Calculated properties

We ran DFT (r2SCAN) on O-vacancy-assisted migration of O-site N in rhombohedral perovskite AlLaO₃ (path: the lowest for long-range travel, charge +1) (remark: rough, as the host's stress is far from linear; a rival form or path lies close; an unconfirmed saddle; not checked against measurements) and found that its pressure derivative of the migration barrier, dE_m/dP is 3.8 Å3, its rate of change of the diffusion barrier with equibiaxial tensile strain in the (001) plane is -78 meV/%, its min. dE_m/dε over orientations (uniaxial stress ∥ [100], tensile ε > 0) is -72 meV/% and its highest change in migration barrier per unit tensile strain over all orientations, uniaxial stress along [100] is 15 meV/%. We ran LAK on r2SCAN geometries on a Ga atom (bonded to 4 O; 2.81 Å from the defect) at interstitial H (charge +1; as a hydroxyl; nearest metals Zn at 2.3 Å, Zn at 2.4 Å, Ga at 2.5 Å, Ga at 2.8 Å and In at 3.2 Å) in a-InGaZnO₄ model prepared by cooling at 270 K/ps (remark: such values missed their lab check; a learned potential made the glass; the sign means little, as η is near 1) and found that its quadrupole interaction constant C_Q of the ⁷¹Ga nucleus is -12.2 MHz. We ran r2SCAN-D4//ωB97X-D3(BJ) on the gas-phase dissociative ionization e⁻ + Et2O → CH3CHOCH2CH3 + H⁺ + 2 e⁻ (parent molecule: diethyl ether) and found that its minimum energy thermochemically required for the reaction at 0 K is 17.38 eV. When rutile TiO₂ codoped with 1 Er_Ti and 1 Ta_Ti per 8 f.u. (minimum-energy configuration among those examined, no residual stress, sp. gr. Cm, rutile parent-cell axes (a ≤ b)) is calculated with r2SCAN+rVV10 (remark: not checked against measurements; undoped rutile TiO2 comes out much too soft; includes local shifts around the defects), the average a-axis polar displacement of titanium atoms is 0.030 Å, the site-averaged Ti polar displacement δb is 0.030 Å and the polar displacement parallel to c averaged over titanium sites is 0.004 Å. When an isolated Ru adatom on Cu(100) whose top layer contains In at a fraction of 1/4 is calculated with r2SCAN+rVV10 (remark: the adatom is metastable, as it's lower once it enters or rearranges the surface; the added element's arrangement is assumed), the nearest-neighbour distance to Cu at the preferred adsorption site is 2.41 Å, the adsorption height at the most stable site, measured from the clean surface's topmost atom is 1.22 Å, the Bader charge q in the most favorable site is -0.08 e and the unsigned Hirshfeld spin moment of the adatom in its ground-state adsorption site is 2.19 μB. We ran DFT-LDA on Lu-doped tetragonal (P42/nmc) HfO₂ with Lu on 6.25% of cation sites and compensating vacancies on 1.56% of O sites (σ = 0, single SQS configuration, Hf₃₀Lu₂O₆₃) (remark: the same calculation in r2SCAN+rVV10 missed its lab check; functionals disagree widely) and found that its mean static dielectric constant at fixed strain is 43.0, its smallest principal value of εr^S (static) is 20.8, its intermediate principal low-frequency dielectric constant at constant strain, ionic plus electronic is 52.2 and its largest principal static dielectric constant at fixed strain is 56.0. We ran scalar-relativistic r2SCAN on an isolated pair of neutral Ge and Ir atoms (lowest electronic state found, relative to the separate atoms) (remark: not checked against measurements; lacks spin-orbit coupling, which matters here) and found that its interaction energy ΔE_int at 1 Å is 186.4 eV, its interaction energy ΔE_int at 1.1 Å is 116.1 eV, its interaction energy ΔE_int at 1.2 Å is 71.21 eV, its interaction energy ΔE_int at 1.3 Å is 42.98 eV, its interaction energy ΔE_int at 1.4 Å is 25.02 eV and its interaction energy ΔE_int at 1.5 Å is 13.54 eV. We ran r2SCAN+rVV10 on an isolated slab with 6 metal-atom layers built from bulk ferroelectric Pca21 ZrO₂ in the (001) orientation (c as the polar axis, H⁺ adsorbed on the negative surface and O exchanged for N on the positive surface, 1 of each per cell of area 27 Å²) (remark: not checked against measurements) and found that its surface formation energy (mean of both faces, relative to the crystal and free NH3 and H2O at 0 K) is 2.55 J/m^2, its energy measured from bulk monoclinic (P21/c) and reservoirs of free NH₃ and H₂O at 0 K is 741.8 meV per cation and its energy of the parent bulk crystal relative to the bulk monoclinic (P21/c) phase is 34.8 meV per cation. We ran HISS on interstitial O near the interface of SiO2 on Si(110) (2.0 Å into the Si from interface 1, bonded to 2 Si at charge 0) (remark: one site in one model; shallow levels aren't counted) and found that its thermodynamically stable charge state across the entire band gap of Si is 0.00 e. We ran scalar-relativistic CCSD(T) on the molybdenum–tin neutral-atom pair in isolation (energies in the center-of-mass system, classical scattering by the repulsive branch of the lowest state identified) (remark: not checked against measurements; less sure, as one determinant describes the pair poorly) and found that its elastic momentum-transfer cross section Qm at 100 eV is 5.36 Å², its elastic momentum-transfer cross section Qm at 300 eV is 3.35 Å², its elastic momentum-transfer cross section Qm at 1000 eV is 1.87 Å² and its elastic momentum-transfer cross section Qm at 3000 eV is 1.02 Å². We ran binary-encounter-Bethe (BEB) theory on Hartree-Fock orbitals with an ωB97M-V threshold on gaseous RhCp(CO)(PMe3) (name: carbonyl(cyclopentadienyl)(trimethylphosphine)rhodium) (remark: not checked against measurements; Hartree-Fock's electronic state may differ from DFT's) and found that its total electron ionization cross section at 50 eV is 29.0 Å², its total electron ionization cross section at 70 eV is 30.9 Å², its total electron ionization cross section at 100 eV is 30.2 Å², its total electron ionization cross section at 200 eV is 24.3 Å², its total electron ionization cross section at 500 eV is 14.4 Å² and its total electron ionization cross section at 1000 eV is 8.75 Å². We ran ωB97M-V//ωB97X-D3(BJ) on the gas-phase dissociative electron attachment e⁻ + BMeBr2 → BMeBr⁻ + Br (remark: not checked against measurements) and found that its minimum energy thermochemically required for the reaction at 0 K is 3.52 eV. When an O atom (bonded to 3 Ga; 3.96 Å from the defect) at an O vacancy holding one H (charge +1; as H on metal; the missing O was bonded to 3 Ga; nearest metals Ga at 1.8 Å, Ga at 2.0 Å, Ga at 2.3 Å, Zn at 3.2 Å and Ga at 3.3 Å) in Ga-Zn-O in the amorphous phase (Ga:Zn at. ratio 2:1) is calculated with DFT (r2SCAN) (remark: not checked against measurements; a learned potential made the glass; without the cell's charged background, about 0.2 eV higher per unit of positive charge; with the core hole its sign may differ), the initial-state O 1s core-level binding energy shift relative to the O average in the defect-free film is 0.99 eV and the initial-state O 1s core-level binding energy shift relative to the same atom in the defect-free structure is 0.57 eV. We ran r2SCAN molecular dynamics on the recoil ejection of SiH from the surface of (110) face of silicon with one hydrogen atom bonded to each outermost atom (kick 50° from the outward normal at a random open azimuth to the group SiH as a whole, which has 3 Si-Si bonds to the surface and whose Si lies 1.22 Å below the highest atom, 1.25 nm² cell at 0 K) (remark: not checked against measurements) and found that its outward E_kin of SiH after escape (estimate for 12.64 eV recoil) is 0.23 eV and its outward E_kin of SiH after escape (estimate for 16.37 eV recoil) is 2.44 eV. We ran HSE06+D3(BJ)//r2SCAN+rVV10 on a 6-atom Ir cluster on β-Si3N4(10-10) with 4.5 NH2 and 4.5 NH per nm² (unreacted with the surface) (remark: the same calculation in r2SCAN+rVV10 missed its lab check; may include a change of the surface itself; an atom lies within the surface; the flat form isn't level) and found that its energy of the heaped or upright form less the flat-lying form is -1.06 eV. We ran transition-state theory on r2SCAN+rVV10 on the reaction O-H* + Ta(NMe2)5 → O-Ta(NMe2)4* + HNMe2 (Ta(NMe2)5 = pentakis(dimethylamido)tantalum) on amorphous Al₂O₃ with 7.2 OH per 100 Å² of surface (lateral cell area 1.11 nm², under 10 Pa of gas) (remark: not checked against measurements; one patch of a glass that a learned potential made; other bonds change too; the slab has a lower form) and found that its Arrhenius activation energy for desorption of the gaseous product at 250 °C is 0.77 eV, its log10 of the product desorption prefactor in s⁻¹ (250 °C) is 18.3 and its log10 of the desorption rate constant of the gaseous product in s⁻¹ at 250 °C is 11.0. We ran DFT (r2SCAN) on cubic AlRu (space group #221) ((110)[11̄0] shear loading, all other σij = 0) and found that its energy increase ΔE relative to the unsheared crystal at 1.4% shear strain is 0.7 meV per atom, its energy increase ΔE relative to the unsheared crystal at 3.5% shear strain is 4.6 meV per atom, its energy increase ΔE relative to the unsheared crystal at 7% shear strain is 18.7 meV per atom, its energy increase ΔE relative to the unsheared crystal at 10.5% shear strain is 42.2 meV per atom, its energy increase ΔE relative to the unsheared crystal at 14% shear strain is 75.3 meV per atom and its energy increase ΔE relative to the unsheared crystal at 17.5% shear strain is 117.4 meV per atom. We ran HSE06 + transition-state theory with a kT/h prefactor on the Ge_2Si≡Ge• defect near the interface of SiO₂ on unstrained Si₀.₂₅Ge₀.₇₅(001) (0.5 Å into the Si0.25Ge0.75 from interface 2, total charge +1, reaction: Ge-H + H on an anion → bare Ge + H2) (remark: one path at one site in one model; this method missed its lab check) and found that its log10 kf (kf in s⁻¹, ZPE-corrected) at 125 °C is 8.8, its log10 kf (kf in s⁻¹, ZPE-corrected) at 400 °C is 10.7, its log10 of the ZPE-corrected reverse rate constant in s⁻¹ at 125 °C is 9.0 and its log10 of the ZPE-corrected reverse rate constant in s⁻¹ at 400 °C is 10.8. When the gas-phase reaction Mo(cod)(CO)4 → Mo(cod)(CO)3 + CO (cod: 1,5-cyclooctadiene) is calculated with r2SCAN-D4//PBE0-D3(BJ) (remark: this method missed its lab check), the BDE at 298 K is 159.3 kJ/mol. When a Zn atom (bonded to 4 O; 3.72 Å from the defect) at interstitial H (charge -1; as a hydroxyl; nearest metals Ga at 2.4 Å, Ga at 2.7 Å, In at 2.7 Å, Ga at 2.8 Å and Ga at 3.1 Å) in amorphous indium gallium zinc oxide with an atomic ratio of In:Ga:Zn = 2:1:1 is calculated with DFT (r2SCAN) (remark: such values missed their lab check; a learned potential made the glass; the structure isn't a minimum in HSE06; it may ionize in a larger cell; metals trap two of the electrons, and in HSE06 such forms are almost never as stable as charge +1), the ⁶⁷Zn NMR quadrupolar coupling parameter C_Q is -14.3 MHz and the η (EFG) is 0.20. When the reaction O-H* + HfCp(NMe2)3 → O-Hf(C5H5)(NMe2)2* + HNMe2 (HfCp(NMe2)3 = (cyclopentadienyl)tris(dimethylamido)hafnium) at a full inhibitor layer of hexafluoroacetylacetone (enol) (bound by Hhfac + OH* → C5HO2F6* + H2O; 2.5 per nm²), less one molecule per cell, on amorphous HfO₂ with 6.7 OH per 100 Å² of surface (cell footprint 1.19 nm²) is calculated with optB88-vdW//r2SCAN+rVV10 (remark: not checked against measurements; one patch of a glass that a learned potential made; the reference layer relaxed to a lower form), the reaction energy before product desorption, relative to the separated reactants is -1.39 eV and the overall reaction energy, separated reactants to separated products is -0.54 eV. We ran ωB97M-V//ωB97X-D3(BJ) on gaseous RuCpEt(CO)2 (name: dicarbonyl(cyclopentadienyl)(ethyl)ruthenium) and found that its cation energy change on optimisation from the neutral molecule's geometry is -0.54 eV. When RuH(PF2) adsorbed on Ru(0001) is calculated with rev-vdW-DF2 (remark: this method missed its lab check), the ΔE_form (ref. Ru(s), HF(g), PH₃(g), H₂(g)) is -2.02 eV. We ran HSE06 (relaxed in HSE06) on F occupying the oxygen site in a-In₂O₃ (O site, d(O–In) = 2.10, 2.18, 2.21, 2.22 Å in the pristine structure) (remark: a learned potential made the glass; not checked against measurements; one site in one model) and found that its incorporation energy of ½F₂ into the O vacancy (initial charge +2, final charge +1, Fermi energy at the CBM, negative if exothermic) is -3.14 eV. When the reaction Ir(cod)* → Ir(cyclo[CH2CH2CHCHCH2CHCHCH])* + H* on Al/Ir-terminated IrAl(110) (cod: 1,5-cyclooctadiene) is calculated with harmonic transition-state theory on r2SCAN+rVV10//rev-vdW-DF2 (remark: the same calculation in rev-vdW-DF2 missed its lab check on barriers), the log10 of the rate constant of the forward reaction in s⁻¹ at 200 °C is 2.8, the log10 of the rate constant of the forward reaction in s⁻¹ at 300 °C is 4.5, the log10 of the rate constant of the forward reaction in s⁻¹ at 400 °C is 5.7 and the log10 of the reverse rate coefficient in s⁻¹ per surface site at 300 °C, for unit coverages of the reacting species is 3.4. When fragmentation of a free AuS molecule into the Au⁻ anion and atomic sulfur upon electron capture is calculated with PBE0-D3(BJ)//ωB97X-D3(BJ) (remark: not checked against measurements; includes a large, rough spin-orbit shift), the minimum energy thermochemically required for the reaction at 0 K is 0.70 eV. We ran ωB97M-V/SMD//B3LYP-D4 with no outer waters on the neutral complex [Sc(OH)₃(H₂O)₃] in water (geometry: distorted octahedral, multiplicity: 1) and found that its HOMO energy level (E_HOMO) is -10.363 eV, its ε_LUMO (orbital may be diffuse) is 0.511 eV, its solvation energy from a continuum solvent model is -275.0 kJ/mol and its electric dipole moment (μ) is 19.65 D. When w-Al₀.₇₅Sc₀.₂₅N:Lu with Lu at 2.08% of cation sites (σ = 0, monodomain, single SQS configuration, Al₃₅Sc₁₂LuN₄₈) is calculated with hybrid DFT (HSE06) (remark: not checked against measurements), the 33 component of the piezoelectric stress tensor e is 2.25 C/m², the 31 component of the piezoelectric stress tensor e is -0.70 C/m², the 15 component of the piezoelectric stress tensor e is -0.27 C/m² and the e31,f is -1.90 C/m². When C on the O site in periclase (MgO) (charge +4, atom: Mg with 5 O at 1.94 to 2.17 Å and 1 C at 2.14 Å, 2.1 Å from the defect) is calculated with HSE06 ΔSCF on r2SCAN geometries (remark: such values missed their lab check, which had only other elements; the frozen core may make Mg's shifts 10 to 20% too large), the ΔBE(Mg 2p) vs. defect-free bulk is 1.84 eV. We ran rev-vdW-DF2 on the reaction Mo(N(CH3)2)4* → Mo(N(CH3)2)3* + N(CH3)2* on Si-terminated tetragonal MoSi2(112) precovered with 15.7 Si per nm² (1.65 nm² cell) (remark: the barrier may be too high, as the path starts above the reactants' lowest state; the search may have missed a lower arrangement of the layer; the layer is metastable) and found that its r(Mo···N) of the scissile bond in the transition structure is 3.59 Å, its magnitude of the imaginary vibrational wavenumber at the saddle point, slab kept rigid is 25 cm-1, its net QTAIM charge on the adsorbate in the transition state is -0.81 e and its ΔE_ZPE‡ for the forward reaction is -0.04 eV. When Cu on the Zr site in monoclinic ordered Hf₀.₅Zr₀.₅O₂ (space group #4) (alloy with ordered site occupancies) is calculated with hybrid DFT (HSE06), the d_min(Cu–O), q = -2 is 1.96 Å, the displacement of Cu from the lattice site in charge state -2 is 0.28 Å, the d_min(Cu–O), q = -3 is 1.93 Å and the displacement of Cu from the lattice site in charge state -3 is 0.91 Å. We ran DFT (PBEsol) on the band of the Hf-Cl stretch of Cl bonded to Hf (mixed with the torsion of OH bonded to Si; one mode per cell) at the reacting site after the step O-H* + HfCl4 → O-HfCl3* + HCl on amorphous SiO2 with 4.1 OH per nm² (1.5 nm² cell) (remark: one small patch, and a learned potential made the glass; the product may have lower forms) and found that its bond length averaged over the stretching bonds is 2.300 Å.